Simulation summary

We ran PBEsol on the neutral Pd vacancy in PdSeTe in P3m1 (27-atom cell, from the pure elements) and found that its ΔEf is 1.56 eV.
When a neutral Cd vacancy (site 6 of 6) in Cd6Se5Te in P1 (24-atom cell, from the pure elements) is calculated with MS2 (remark: doubtful: it includes the strain energy of another functional's geometry), the ΔEf is 3.23 eV.
We ran WC on neutral antisite Ta on the Nb sublattice in NbSi6Ta2 in C222 (36-atom cell, from the pure elements) (remark: doubtful: it includes the strain energy of another functional's geometry) and found that its ΔEf is 0.24 eV.
We ran r2SCAN on a neutral Sn vacancy in a sheet of Sn2ZrPtS4Se4 (36-atom cell, from the pure elements) and found that its ΔEf is 3.62 eV.
When neutral antisite Pd on the Ni sublattice in L12 Ni3Pd (32-atom cell, Pd-rich) is calculated with PBE, the ΔEf is 0.17 eV.
When neutral Li in an interstitial position in CoGa2O4 in Fd-3m (28-atom cell, from the pure elements) is calculated with revPBE (remark: doubtful: it includes the strain energy of another functional's geometry), the ΔEf is 0.42 eV.
When neutral antisite Cr on the Mn sublattice in Cr2MnS4 in I41/amd (28-atom cell, from the pure elements) is calculated with SCAN (remark: doubtful: it includes the strain energy of another functional's geometry), the ΔEf is 0.67 eV.
We ran PBEsol on the neutral O vacancy in cubic perovskite KO3Ta (35-atom cell, from the pure elements) and found that its ΔEf is 6.01 eV.
When neutral antisite Ge on the Si sublattice in ordered Ge0.5Si0.5O2 in Cmmm (24-atom cell, from the pure elements) is calculated with PBE (remark: doubtful: it includes the strain energy of another functional's geometry), the ΔEf is 3.16 eV.
We ran MACE-MPA-0 (machine-learned potential) on the neutral Ge vacancy in Ga2GeMgN4 in I-4 (40-atom cell, from the pure elements) and found that its ΔEf is 8.42 eV.
We ran PET-MAD-S 1.6 (machine-learned potential) on the neutral C vacancy (site 2 of 3) in C3Hf2Zr2 in R3m (28-atom cell, from the pure elements) and found that its ΔEf is 2.17 eV.
We ran PBEsol on neutral antisite Zn on the Cd sublattice (site 3 of 3) in Cd3MgO6Zn2 in P3m1 (48-atom cell, from the pure elements) and found that its ΔEf is -1.08 eV.
We ran LDA on the neutral N vacancy (next to 1 Ge and 2 Si) in ordered Ge0.5Si2.5N4 in I-4 (28-atom cell, from the pure elements) (remark: doubtful: it includes the strain energy of another functional's geometry) and found that its ΔEf is 5.00 eV.
We ran LDA on the neutral Si vacancy in CdGe2Li2Si in R3m (24-atom cell, from the pure elements) (remark: doubtful: it includes the strain energy of another functional's geometry) and found that its ΔEf is 0.77 eV.
We ran PBEsol on a neutral W vacancy (site 1 of 2) in NbW2MoSi8 in P2/m (24-atom cell, from the pure elements) (remark: doubtful: it includes the strain energy of another functional's geometry) and found that its ΔEf is 3.75 eV.
When the neutral O vacancy in rutile O2Sn (24-atom cell, Sn-rich) is calculated with LDA, the ΔEf is 1.71 eV.